When bond scission in a free Pt(C<sub>2</sub>H<sub>4</sub>)(CO)<sub>2</sub> molecule to form Pt(C<sub>2</sub>H<sub>4</sub>)(CO) and CO is calculated with r2SCAN-D4//ωB97X-D3(BJ) (remark: not checked against measurements), the ΔE<sub>diss</sub>(0 K) is 1.62 eV.

We ran PBE0-D3(BJ)//ωB97X-D3(BJ) on the gas-phase dissociation GaMe(AsH3) → Ga(AsH3) + CH3 (remark: not checked against measurements) and found that its ΔE<sub>diss</sub>(0 K) is 2.48 eV.

When bond scission in a free GeF<sub>2</sub>(OH)<sub>2</sub> molecule to form GeF<sub>2</sub>(OH) and OH is calculated with r2SCAN-D4//ωB97X-D3(BJ) (remark: not checked against measurements), the ΔE<sub>diss</sub>(0 K) is 4.23 eV.

When the gas-phase dissociation TiOI2 → TiOI + I is calculated with B2GP-PLYP-D3(BJ)//ωB97X-D3(BJ) (remark: not checked against measurements), the ΔE<sub>diss</sub>(0 K) is 3.31 eV.

When the gas-phase bond fission of WHCl yielding WCl + H is calculated with CCSD(T)//ωB97X-D3(BJ) (remark: not checked against measurements), the ΔE<sub>diss</sub>(0 K) is 2.96 eV.

We ran CCSD(T)//ωB97X-D3(BJ) on bond scission in a free Rh(CO)(NO) molecule to form Rh(NO) and CO (remark: not checked against measurements; some of this molecule's thresholds have a large triples correction) and found that its ΔE<sub>diss</sub>(0 K) is 1.86 eV.

We ran r2SCAN-D4//ωB97X-D3(BJ) on the gas-phase dissociation TeO2 → TeO + O (remark: not checked against measurements) and found that its ΔE<sub>diss</sub>(0 K) is 3.76 eV.

When the gas-phase dissociation Cu(NHMe) → Cu + NHMe is calculated with CCSD(T)//ωB97X-D3(BJ) (remark: not checked against measurements), the ΔE<sub>diss</sub>(0 K) is 2.32 eV.

When the gas-phase dissociation AsHEt → AsH + C2H5 is calculated with r2SCAN-D4//ωB97X-D3(BJ) (remark: not checked against measurements), the ΔE<sub>diss</sub>(0 K) is 2.24 eV.

We ran r2SCAN-D4//ωB97X-D3(BJ) on the gas-phase dissociation CoCp(CO) → CoCp + CO (remark: not checked against measurements) and found that its ΔE<sub>diss</sub>(0 K) is 2.60 eV.

When the dissociation of gaseous WI into W and I atoms is calculated with r2SCAN-D4//ωB97X-D3(BJ) (remark: not checked against measurements; includes a large, rough spin-orbit shift; a ground state's spin is unsure), the ΔE<sub>diss</sub>(0 K) is 2.91 eV.

When the gas-phase dissociation Ru(C2H4) → Ru + C2H4 is calculated with B2GP-PLYP-D3(BJ)//ωB97X-D3(BJ) (remark: not checked against measurements; an atom's spin-orbit lowering may be too small), the ΔE<sub>diss</sub>(0 K) is 1.56 eV.

We ran ωB97M-V//ωB97X-D3(BJ) on the gas-phase dissociation Zn(MeCp)2 → Zn(MeCp) + MeCp (remark: not checked against measurements) and found that its ΔE<sub>diss</sub>(0 K) is 2.50 eV.

We ran PBE0-D3(BJ)//ωB97X-D3(BJ) on bond scission in a free BH<sub>2</sub>(OH) molecule to form BH<sub>2</sub> and OH (remark: not checked against measurements) and found that its ΔE<sub>diss</sub>(0 K) is 6.34 eV.

We ran CCSD(T)//ωB97X-D3(BJ) on the gas-phase bond fission of SbH<sub>2</sub>(NCO) yielding SbH(NCO) + H (remark: not checked against measurements) and found that its ΔE<sub>diss</sub>(0 K) is 2.71 eV.

We ran ωB97M-V//ωB97X-D3(BJ) on the gas-phase dissociation RuCpMe(CO)2 → RuMe(CO)2 + Cp (remark: not checked against measurements) and found that its ΔE<sub>diss</sub>(0 K) is 4.19 eV.